DFT results

Q: What does MACE-MPA-0+D3(BJ) (machine-learned potential) give for AcScTeO₆ (No. 149)?
A: The lowest zone-center optical phonon frequency (negative if imaginary) is 93.72 cm-1.